Simulation summary

| Compound | Symmetry | Method | Remark | Result |
|---|---|---|---|---|
| Ca2Au2AsSb | P3m1, No. 156 | OFR2 | - | formation energy -0.86 eV atom⁻¹ |
| CuV2O4 | Fd-3m, No. 227 | DFT-PBEsol | not the ground state | net magnetic moment μ 0.36 μB per atom |